Calculated properties

Q: What does r²SCAN+rVV10//rev-vdW-DF2 give for SiBr<sub>4</sub> surface species on a NbSi<sub>2</sub>(10-12) slab with silicon termination (remark: the same calculation in rev-vdW-DF2 missed its lab check)?
A: The adsorption energy (negative if bound) is -0.51 eV and the formation energy (against HBr(g), SiH4(g) and H2(g)) is -3.65 eV.

Task: estimate the ωB97M-V/SMD//B3LYP-D4 result for the cleavage of the Si–C bond in Si(OH)<sub>3</sub>-C(SiH<sub>3</sub>)<sub>3</sub> (model cluster for SiC or SiCO) by aqueous HF<sub>2</sub>⁻ (3 additional explicit H₂O, etchant at 1 mol L⁻¹, associative reaction path) (remark: this method missed its lab check).
Answer: gas-phase electronic part of the Gibbs energy barrier at 25 °C -103.9 kJ/mol, continuum solvation part of the Gibbs energy barrier at 25 °C 123.1 kJ/mol, zero-point part of the Gibbs energy barrier at 25 °C 10.0 kJ/mol, thermal enthalpy part of the Gibbs energy barrier at 25 °C -0.4 kJ/mol and entropic (-TΔS) part of the Gibbs energy barrier at 25 °C 54.6 kJ/mol

Task: estimate the r²SCAN+rVV10 result for ZnEt2 adsorbed on bare anatase TiO2(101) (coverage 0.52 per nm², intact) (remark: not checked against measurements).
Answer: adsorption energy (negative if bound) -1.02 eV

Q: What does hybrid DFT (HSE06) give for the point defect Mn<sub>Ga</sub> in gallium antimonide (remark: this method missed its lab check)?
A: The highest stable charge is 0.00 e and the lowest stable charge is -1 e.

Task: estimate the harmonic transition-state theory on r²SCAN+rVV10//rev-vdW-DF2 result for the reaction Si3H8* → SiH3SiH2* + SiH3* on Si-terminated C54-TiSi2(111) precovered with 10.3 Cl per nm² (slab area 1.36 × 10⁻¹⁴ cm² per cell) (remark: the same calculation in rev-vdW-DF2 missed its lab check on clean surfaces' barriers; the surface itself rearranges; the layer rearranges into a lower form than its reference; an adsorbed state may be short-lived; it may split as it lands; the layer has a lower arrangement that the search missed; the saddle has no imaginary mode on a rigid slab; counts from the reactant's rearranged layer; the top may be too high, as its layer is in a higher form than the reactant's; may include a further rebuilding of the surface).
Answer: log10 of the forward rate constant in s⁻¹ (200 °C) -18.0, log10 of the forward rate constant in s⁻¹ (300 °C) -13.1 and log10 of the forward rate constant in s⁻¹ (400 °C) -9.6

Task: estimate the ωB97X-D3(BJ) result for gaseous RuHCl3⁺ (doublet, rearranged, cation of: trichlorohydridoruthenium) (remark: a ground state's spin is unsure).
Answer: Hirshfeld charge on the Ru atom 0.66 e, Hirshfeld charge on the H atom 0.20 e, least positive Hirshfeld charge on one Cl atom -0.03 e, most positive Hirshfeld charge on one Cl atom 0.18 e, Hirshfeld spin population on the Ru atom 0.82 and Hirshfeld spin population on the H atom 0.00

Q: What does RPBE//rev-vdW-DF2 give for cyclo[CCCH(O)CHCHCH] adsorbed on Ru(10-11) (remark: the same calculation in rev-vdW-DF2 missed its lab check)?
A: The formation energy (against H2O(g), CH4(g) and H2(g)) is 8.15 eV.

Task: estimate the r²SCAN + transition-state theory result for an O vacancy in amorphous In-Ga oxide (In:Ga = 3:1) (180-atom sample no. 3) (remark: a learned potential made the glass; not checked against measurements).
Answer: log10 of the defect's diffusivity in cm²/s (at 200 °C, Fermi level at the conduction band minimum, with trapping at charge 0) -14.9 and log10 of the defect's diffusivity in cm²/s (at 300 °C, Fermi level at the conduction band minimum, with trapping at charge 0) -12.5

Task: estimate the B2GP-PLYP-D3(BJ)//ωB97X-D3(BJ) result for the gas-phase dissociative electron attachment e⁻ + RhMeCl → RhCl⁻ + CH3 (remark: not checked against measurements).
Answer: thermochemical threshold energy at 0 K 0.73 eV

Q: What does detailed balance with unit sticking on r²SCAN+rVV10//rev-vdW-DF2 give for MoO<sub>2</sub>F_ads on molybdenum (111) (remark: the same calculation in rev-vdW-DF2 missed its lab check on binding energies)?
A: The log10 of the desorption rate constant in s⁻¹ (200 °C) is -57.0, the log10 of the desorption rate constant in s⁻¹ (300 °C) is -43.7 and the log10 of the desorption rate constant in s⁻¹ (400 °C) is -34.4.

Q: What does PBE0-D3(BJ)//ωB97X-D3(BJ) give for the encounter complex in the gas-phase protolytic reaction of SiHCl<sub>3</sub> with N<sub>2</sub>H<sub>4</sub> yielding SiHCl<sub>2</sub>NHNH<sub>2</sub> and HCl (spin multiplicity 1) (remark: not checked against measurements)?
A: The enthalpy at 298 K relative to the separated reactants is -33.3 kJ/mol.

Task: estimate the r²SCAN-D4//ωB97X-D3(BJ) result for the gas-phase dissociative ionization e⁻ + MoO2Cl2(NHMe2) → MoOCl2(NHMe2) + O⁺ + 2 e⁻ (remark: not checked against measurements; a ground state's spin is unsure).
Answer: thermochemical threshold energy at 0 K 19.66 eV